First-principles data

Ca$_3$Ce$_2$N$_6$Np (C2/m, #12) was studied in DFT-r2SCAN, where its average QTAIM charge of Ca equals 1.46 e, its average QTAIM charge of Ce equals 1.97 e, its average QTAIM charge of Np equals 2.10 e and its average QTAIM charge of N equals -1.74 e.

Within r²SCAN+rVV10, CuInSe$_3$U (Cmcm, #63) is found to have an average QTAIM charge of Cu of 0.31 e, an average QTAIM charge of In of 0.68 e, an average QTAIM charge of U of 1.92 e and an average QTAIM charge of Se of -0.97 e.

BiNa$_3$Np$_2$Se$_6$ (C2/m, #12) was studied in r²SCAN+rVV10, where its average QTAIM charge of Na equals 0.86 e, its average QTAIM charge of Bi equals 1.19 e, its average QTAIM charge of Np equals 1.79 e and its average QTAIM charge of Se equals -1.22 e.

T′-type La$_3$Ni$_2$O$_6$ was studied in r²SCAN+U, where its average QTAIM charge of La equals 2.10 e, its average QTAIM charge of Ni equals 0.89 e and its average QTAIM charge of O equals -1.34 e.

Np$_3$S$_8$Tl$_3$U (R$\bar{3}$m, #166) was studied in r²SCAN+rVV10, where its average QTAIM charge of Tl equals 0.61 e, its average QTAIM charge of U equals 2.05 e, its average QTAIM charge of Np equals 1.88 e and its average QTAIM charge of S equals -1.19 e.

Within DFT-r2SCAN, Ni$_2$SnYb (Fm$\bar{3}$m, #225) is found to have an average QTAIM charge of Yb of 1.34 e, an average QTAIM charge of Ni of -0.57 e and an average QTAIM charge of Sn of -0.20 e.

Na4Rh3VS8 (R-3m) was studied in DFT-r2SCAN, where its average QTAIM charge of Na equals 0.86 e, its average QTAIM charge of Rh equals 0.64 e, its average QTAIM charge of V equals 1.56 e and its average QTAIM charge of S equals -0.86 e.

Within r²SCAN+rVV10, C$_{20}$H$_{14}$I$_2$N$_4$O$_2$ (P$\bar{1}$, #2) is found to have an average QTAIM charge of H of 0.12 e.